First-principles data

We ran r2SCAN+rVV10 on an inhibitor layer of methanesulfonic acid (bound by MeSO3H + NH2* → CH3SO3* + NH3) on NH₂/NH-terminated amorphous Si₃N₄ (4.3 NH₂/nm², 4.3 NH/nm²) (in-plane cell area 1.16 nm²) (remark: this method missed its lab check on layers' densities and losses; one patch of a glass that a learned potential made; the slab has a lower form) and found that its saturation coverage, until sites run out or further molecules gain over 0.8 eV less than the first is 3.4 molecules per nm².

We ran r2SCAN+rVV10 on an inhibitor layer of pyrrole (bound by pyrrole + OH* → C4H4N* + H2O) on amorphous HfO2 with 6.7 OH per nm² (1.19 nm² cell) (remark: this method missed its lab check on layers' densities and losses; one patch of a glass that a learned potential made; the full layer is unfavourable at 200 °C and 100 Pa) and found that its saturation coverage, until sites run out or further molecules gain over 0.5 eV less than the first is 3.3 molecules per nm².

We ran r2SCAN+rVV10 on an inhibitor layer of diethyl disulfide (bound by Et2S2 → 2 C2H5S*) on clean Ru(0001) (in-plane cell area 1.57 nm²) (remark: this method missed its lab check on layers' densities and losses) and found that its saturation coverage, until sites run out or further molecules gain over 2.2 eV less than the first is 2.5 molecules per nm².

When an inhibitor layer of benzaldehyde (bound by benzaldehyde → C7H5O* + ½ H2) on clean Mo(110) (in-plane cell area 1.54 nm²) is calculated with RPBE//r2SCAN+rVV10 (remark: r2SCAN+rVV10 missed its lab check on layers' densities and losses), the saturation coverage, until sites run out or further molecules gain over 2.0 eV less than the first is 2.6 molecules per nm².

When an inhibitor layer of pyridine (bound by pyridine → C5H4N* + ½ H2) on clean W(110) (in-plane cell area 1.48 nm²) is calculated with RPBE//r2SCAN+rVV10 (remark: r2SCAN+rVV10 missed its lab check on layers' densities and losses), the saturation coverage, until sites run out or further molecules gain over 2.0 eV less than the first is 4.7 molecules per nm².

We ran ωB97M-V//r2SCAN+rVV10 on an inhibitor layer of 1,3-diisopropylimidazol-2-ylidene (bound by IiPr + H* → C9H17N2*) on SiOCH model surface of methylated a-SiO₂ (2.8 Si-CH₃/nm², 1.4 OH/nm²) (in-plane cell area 1.45 nm²) (remark: r2SCAN+rVV10 missed its lab check on layers' densities and losses; one more molecule would fit; one patch of a glass that a learned potential made; the slab may have a lower form) and found that its saturation coverage, until sites run out or further molecules gain over 0.5 eV less than the first is 0.7 molecules per nm².

When an inhibitor layer of hexafluoroacetylacetone (enol) (bound by Hhfac → C5HO2F6* + ½ H2) on pristine TiN(100) (in-plane cell area 1.78 nm²) is calculated with rev-vdW-DF2//r2SCAN+rVV10 (remark: r2SCAN+rVV10 missed its lab check on layers' densities and losses; its electronic state is in doubt; the full layer is bonded otherwise than a lone molecule), the saturation coverage, until sites run out or further molecules gain over 2.0 eV less than the first is 2.8 molecules per nm².

We ran HSE06-D3(BJ)//r2SCAN+rVV10 on an inhibitor layer of benzoic acid (bound by PhCOOH + OH* → C7H5O2* + H2O) on amorphous Al₂O₃ with 7.2×10¹⁴ OH/cm² (in-plane cell area 1.11 nm²) (remark: r2SCAN+rVV10 missed its lab check on layers' densities and losses; one patch of a glass that a learned potential made; the slab has a lower form) and found that its saturation coverage, until sites run out or further molecules gain over 1.0 eV less than the first is 4.5 molecules per nm².

When an inhibitor layer of acetic acid (bound by AcOH → C2H3O2* + ½ H2) on clean Cu(111) (in-plane cell area 1.48 nm²) is calculated with r2SCAN+rVV10 (remark: this method missed its lab check on layers' densities and losses), the saturation coverage, until sites run out or further molecules gain over 0.5 eV less than the first is 6.7 molecules per nm².